According to r2SCAN with HSE06 band edges, the point defect Ta<sub>Si</sub> in zinc-blende Ge<sub>0.5</sub>Si<sub>0.5</sub> in No. 216 (remark: further charges may be stable) has a (0/1-) level relative to the valence band maximum of 0.72 eV and a (0/1-) level's depth below the conduction band minimum of 0.38 eV.
According to r²SCAN, the TaSi (011) surface in No. 71 (top layer Si, then Ta) has an outward shift δz of outer Si atoms with respect to mid-slab of 0.09 Å.
At the r²SCAN level, Zr as a dilute alloying solute in chromium aluminum carbide MAX phase (remark: it replaces Cr) shows a dissolution enthalpy under solute-saturated conditions of 1.96 eV and a change in volume on solute incorporation of 10.2 Å³ per solute atom.
At the r2SCAN+rVV10 with HSE06 band edges level, the point defect Si<sub>Ga</sub> in CuGa<sub>2</sub>AsTe<sub>2</sub> in No. 119 shows a (1+/0) level relative to the valence band maximum of 0.92 eV and a (1+/0) level's depth below the conduction band minimum of 0.03 eV.
At the r²SCAN level, beta-lithium orthotantalate shows an E<sub>f</sub> of -2.71 eV atom⁻¹.
According to r²SCAN, the (001) surface of LaRu2Ge2 in I4/mmm (ending in half a plane of La over Ge) has a surface energy per unit area of 1.15 J m⁻².
At the r2SCAN+U level, a randomly mixed alloy of LaV<sub>x</sub>Ti<sub>1−x</sub>O<sub>3</sub> (x = 0.5) in No. 62 shows an average magnitude of the local Ti spin moment (atomic spheres) of 0.06 μB and an average magnitude of the local V spin moment (atomic spheres) of 1.98 μB.
At the r2SCAN with HSE06 band edges level, Li on Ga's site in LiGaSi2O6 in C2/c (remark: The perfect crystal gains by a distortion that a defect or a carrier set off in another calculation, so it is probably unstable at 0 K, and these numbers are for the undistorted form) shows a (1-/2-) level relative to the valence band maximum of 2.04 eV and a (1-/2-) level's depth below the conduction band minimum of 4.47 eV.